Crystal & Symmetry & System & Method & Remark & Result \\
\hline
HfO2 & Pca21 & Si on Hf's site next to interstitial H, charge 0, spin 1/2, about C1 symmetry, nucleus: O with 3 Hf at 2.06 to 2.13 Å, 2.78 Å from the atom with the most spin & DD-PBE0 on HSE06 geometries & this charge is never the stable one; the electron may be partly the host's own & a_iso(¹⁷O) -18.6 MHz; ¹⁷O anisotropic HFCC A_aniso (A∥ = A_iso + 2A_aniso) -3.86 MHz; e²qQ/h for ¹⁷O 1.54 MHz; net spin within the atom's Voronoi cell 0.034 electrons \\
corundum (Al2O3) & - & La_Al-F_O, charge 0, spin 1/2, about C1 symmetry, nucleus: O with 4 Al at 1.86 to 2.07 Å, 2.03 Å from the atom with the most spin & r2SCAN on HSE06 geometries & this charge is never the stable one; in a test radical the isotropic part was over 25% off the all-electron value & a_iso(¹⁷O) -104 MHz; ¹⁷O anisotropic HFCC A_aniso (A∥ = A_iso + 2A_aniso) -7.75 MHz \\